Computed values

Compound & System & Theory & Remark & Result \\
\hline
a 5-atom Cu cluster on bare cubic TaN(100), distorted & lowest form found, unreacted with the surface & RPBE & the same calculation in r2SCAN+rVV10 missed its lab check; a soft, vacancy-free slab, unlike the real crystal; the flat form isn't level & per-atom dissociation energy of the supported cluster into isolated adatoms 0.53 eV; adatom detachment energy (one atom, final state an isolated adatom) 0.63 eV; formation energy per metal atom (reference: bulk metal) 0.79 eV; cluster binding energy per atom with respect to atoms in vacuum (> 0 if bound) 2.25 eV; reaction energy for dissociation into adsorbed fragments of 3 and 2 atoms 1.08 eV \\
Ir2/H-Si(111), with one H on every top Si atom & energetically lowest form found, including reactive binding to the surface & DFT-PBEsol & the same calculation in r2SCAN+rVV10 missed its lab check; it reacts with the surface, and a lower structure may well be missing & per-atom dissociation energy of the supported cluster into isolated adatoms 0.70 eV; formation energy per metal atom (reference: bulk metal) 1.30 eV; cluster binding energy per atom with respect to atoms in vacuum (> 0 if bound) 7.07 eV \\
a 2-atom Au cluster on TiN(111), with a full layer of O in the places of the next N & lowest form found, unreacted with the surface & DFT-PBEsol & the same calculation in r2SCAN+rVV10 missed its lab check; rests on an intact structure that is metastable against reacting with the surface; an idealized termination & per-atom dissociation energy of the supported cluster into isolated adatoms 1.18 eV; adatom detachment energy (one atom, final state an isolated adatom) 2.36 eV \\
a 2-atom Ir cluster on bare CoSi2(111), ending in a Si-Co-Si trilayer & lowest form found, including any reaction with the surface & RPBE & the same calculation in r2SCAN+rVV10 missed its lab check; it reacts with the surface, and a lower structure may well be missing & per-atom dissociation energy of the supported cluster into isolated adatoms -0.65 eV; formation energy per metal atom (reference: bulk metal) 0.24 eV; cluster binding energy per atom with respect to atoms in vacuum (> 0 if bound) 6.29 eV \\
Pd_4 cluster adsorbed on Ta(110) & most stable cluster geometry obtained, surface reaction not included & RPBE & the same calculation in r2SCAN+rVV10 missed its lab check & per-atom dissociation energy of the supported cluster into isolated adatoms -0.01 eV; adatom detachment energy (one atom, final state an isolated adatom) 0.01 eV; cluster binding energy per atom with respect to atoms in vacuum (> 0 if bound) 4.36 eV; reaction energy for dissociation into adsorbed fragments of 2 and 2 atoms 0.06 eV \\
Cu_3 cluster adsorbed on Ir(111) & most stable cluster geometry obtained, surface reaction not included & DFT-PBEsol & the same calculation in r2SCAN+rVV10 missed its lab check & per-atom dissociation energy of the supported cluster into isolated adatoms 0.20 eV; adatom detachment energy (one atom, final state an isolated adatom) 0.43 eV; formation energy per metal atom (reference: bulk metal) 0.29 eV; cluster binding energy per atom with respect to atoms in vacuum (> 0 if bound) 3.79 eV \\
6-atom tantalum nucleus on the graphene surface & most stable cluster geometry obtained, surface reaction not included & DFT-PBEsol & the same calculation in r2SCAN+rVV10 missed its lab check & per-atom dissociation energy of the supported cluster into isolated adatoms 3.84 eV; adatom detachment energy (one atom, final state an isolated adatom) 4.74 eV; formation energy per metal atom (reference: bulk metal) 2.90 eV; cluster binding energy per atom with respect to atoms in vacuum (> 0 if bound) 6.03 eV; reaction energy for dissociation into adsorbed fragments of 4 and 2 atoms 6.23 eV; reaction energy for dissociation into adsorbed fragments of 3 and 3 atoms 5.76 eV \\
Ta2 cluster adsorbed on monolayer WSe2 & most stable cluster geometry obtained, surface reaction not included & r²SCAN+rVV10 & this method missed its lab check; rests on an intact structure that is metastable against reacting with the surface; the flat form isn't level & per-atom dissociation energy of the supported cluster into isolated adatoms 1.25 eV; adatom detachment energy (one atom, final state an isolated adatom) 2.51 eV; formation energy per metal atom (reference: bulk metal) 5.07 eV; cluster binding energy per atom with respect to atoms in vacuum (> 0 if bound) 3.24 eV \\